First-principles data

monoclinic HfO2 (space group P21/c), interstitial H, charge -1 | r²SCAN (remark: such values missed their lab check, which had only other elements; the frozen core may make Hf's shifts 10 to 20% too large) | initial-state Hf 4f binding-energy shift from the perfect crystal (mean over 2 atoms 2.0 Å from the defect's centre) -0.36 eV | initial-state Hf 4f binding-energy shift from the perfect crystal (one atom 2.5 Å from the defect's centre) -0.18 eV | initial-state Hf 4f binding-energy shift from the perfect crystal (one atom 3.1 Å from the defect's centre) -0.18 eV | initial-state Hf 4f binding-energy shift from the perfect crystal (mean over 2 atoms 3.2 Å from the defect's centre) -0.15 eV | initial-state Hf 4f binding-energy shift from the perfect crystal (one atom 4.0 Å from the defect's centre) -0.42 eV | initial-state Hf 4f binding-energy shift from the perfect crystal (one atom 4.2 Å from the defect's centre) -0.32 eV